[DFT (r2SCAN)] ZrMoSi(001) (Pnma, no. 62), film thickness 16.3 Å: mean distance to the closest neighbouring atom = 2.592 Å, extent of the slab's atomic coordinates along the surface normal = 14.82 Å, minimum interatomic distance = 2.495 Å
[DFT-PBEsol] Ir2RhCo3(11-20) (P3m1, no. 156), film thickness 6.6 Å: mean distance to the closest neighbouring atom = 2.422 Å, extent of the slab's atomic coordinates along the surface normal = 5.171 Å, minimum interatomic distance = 2.288 Å
[DFT-PBEsol] Sr3Au2Sn (P4/mmm), (110) surface, 5.4 Å film: mean distance to the closest neighbouring atom = 3.081 Å, extent of the slab's atomic coordinates along the surface normal = 2.986 Å, minimum interatomic distance = 3.022 Å
[DFT (r2SCAN)] SrPd2Ga(10-10) (P63/mmc, no. 194), film thickness 3.8 Å: mean distance to the closest neighbouring atom = 2.623 Å, extent of the slab's atomic coordinates along the surface normal = 3.471 Å, minimum interatomic distance = 2.570 Å
[hybrid DFT (HSE06)] K2Ag2GeS4(001) (Fddd, no. 70), film thickness 15.5 Å: mean distance to the closest neighbouring atom = 2.499 Å, extent of the slab's atomic coordinates along the surface normal = 13.34 Å, minimum interatomic distance = 2.221 Å
[DFT-PBEsol] AgCuF3(100) (Pnma, no. 62), film thickness 5.5 Å: mean distance to the closest neighbouring atom = 1.970 Å, extent of the slab's atomic coordinates along the surface normal = 4.535 Å
[DFT (r2SCAN)] ordered Hf0.8Zr0.2Co(101) (P4/mmm, no. 123), film thickness 9.2 Å: mean distance to the closest neighbouring atom = 2.613 Å, extent of the slab's atomic coordinates along the surface normal = 8.346 Å, minimum interatomic distance = 2.486 Å
[DFT (r2SCAN)] Hf5Ru4Co (P4/mmm), (110) surface, 9.1 Å film: mean distance to the closest neighbouring atom = 2.682 Å, extent of the slab's atomic coordinates along the surface normal = 6.877 Å, minimum interatomic distance = 2.513 Å
[DFT (r2SCAN)] V2WMo2(0001) (R-3m, no. 166), film thickness 8.9 Å: mean distance to the closest neighbouring atom = 2.470 Å, extent of the slab's atomic coordinates along the surface normal = 7.418 Å, minimum interatomic distance = 2.352 Å
[DFT (r2SCAN)] CaCuSb(11-20) (P63/mmc, no. 194), film thickness 4.4 Å: mean distance to the closest neighbouring atom = 2.635 Å, extent of the slab's atomic coordinates along the surface normal = 2.516 Å, minimum interatomic distance = 2.518 Å
[hybrid DFT (HSE06)] InGaAlP3 (Cmc21), (110) surface, 7.7 Å film: mean distance to the closest neighbouring atom = 2.345 Å, extent of the slab's atomic coordinates along the surface normal = 7.246 Å, minimum interatomic distance = 2.271 Å
[DFT (r2SCAN)] LaCu2GaGe(100) (P4/nmm, no. 129), film thickness 4.2 Å: mean distance to the closest neighbouring atom = 2.529 Å, extent of the slab's atomic coordinates along the surface normal = 2.264 Å, minimum interatomic distance = 2.375 Å